Simulation summary

| Crystal | Space group | Case | Theory | Remark | Result |
|---|---|---|---|---|---|
| Bi2CaZn2 | C2/m, #12 | - | hybrid DFT (HSE06) | - | calculated VBM–CBM gap 0.00 eV |
| La2Y3Ta2O12 | C2/m | - | DFT (r2SCAN) | - | ΔH_f -3.58 eV/atom |
| CuGaHf2 | Fm-3m, #225 | - | PET-MAD-S 1.6 (machine-learned potential) | without LO-TO splitting | highest optical phonon frequency at Γ 194 cm-1 |
| AlGaSc | P-6m2, #187 | - | PET-OMAD-S (machine-learned potential) | without LO-TO splitting | highest optical phonon frequency at Γ 337 cm-1 |
| MgAl | Cmcm | - | PET-OMAD-S (machine-learned potential) | - | ΔH_f 0.02 eV/atom |
| Hf2N6TaZr3 | R32, #155 | - | SevenNet-l3i5 (machine-learned potential) | - | mean atomic volume 11.7 Å3/atom |
| Ta2TiGeSi5 | C2 | - | DFT (PBEsol) | - | lowest zone-centre optic mode frequency (negative when imaginary) 98.90 cm-1; electron-phonon mass enhancement parameter λ 0.226; mean free path l_e of conduction electrons at 300 K 18.61 nm |
| CoIrMgZr | F-43m, #216 | - | HSE12 | without LO-TO splitting | highest optical phonon frequency at Γ 321 cm-1 |
| CuIn2Sn | Pm, #6 | - | DFT (PBEsol) | - | D_calc 7.931 g/cc; average nearest-neighbor distance ⟨d_NN⟩ 2.904 Å; conventional-cell β 90.04 degrees |
| Ti2ZnN | R-3m | - | hybrid DFT (HSE06) | - | density of states within about 0.2 eV of the Fermi energy 0.409 states/eV per atom; average band velocity magnitude at E_F 4.112 10⁵ m/s |
| In4HgSeTe2 | P2/m | at 1 GPa | DFT (PBEsol) | without LO-TO splitting | highest optical phonon frequency at Γ 132 cm-1 |
| F6MgRb2Zn | Fm-3m, #225 | - | DFT (PBEsol) | without LO-TO splitting | highest optical phonon frequency at Γ 474 cm-1 |
| MgScTi | P3m1 | - | DFT (r2SCAN) | - | ΔH_f 0.09 eV/atom |
| CdSb2 | I4122 | - | hybrid DFT (HSE06) | - | calculated direct gap E_g,dir 0.685 eV |
| AlGa3P2Sb2 | Pmm2, #25 | - | DFT (r2SCAN) | - | lattice constant a 4.095 Å; unit-cell parameter b 4.096 Å; unit-cell edge length c 11.64 Å; D_calc 4.608 g/cc; average nearest-neighbor distance ⟨d_NN⟩ 2.469 Å |
| Cd6S5Se | P3m1, #156 | - | OFR2 | - | ΔH_f -0.72 eV/atom |
| Fr2AsOCl4F | I4mm | - | r2SCAN+D3(BJ) | - | ⟨ε_∞⟩ 2.679; mean long-wavelength refractive index 1.637; optical birefringence (extraordinary minus ordinary) -0.072 |
| LaYPS | R3m | - | DFT (PBEsol) | - | Debye temperature from elastic constants 369.4 K |
| AuK3O2 | Ibam, #72 | - | DFT (PBEsol) | - | static k value 9.5 |
| Cd2Mg2S3Te | R3m | - | DFT (PBEsol) | doubtful: the gap is so narrow that the bands may be inverted | hole effective mass (harmonic mean over directions) 0.248 mₑ |
| GaN2Sc | Cm, #8 | under uniaxial strain of -1% in the [010] direction | PET-OMAD-S (machine-learned potential) | - | strain energy 0.724 meV/atom; σ (uniaxial, tension positive) -1.873 GPa |
| HfS8Sn2Zr | C2/m, #12 | - | DD-r2SCANH | - | calculated VBM–CBM gap 1.40 eV |
| Nb2S5 | C2/c, #15 | - | hybrid DFT (HSE06) | - | calculated VBM–CBM gap 0.94 eV |
| HfZrMn4 | F-43m | - | DFT (r2SCAN) | doubtful | ΔH_f -0.03 eV/atom |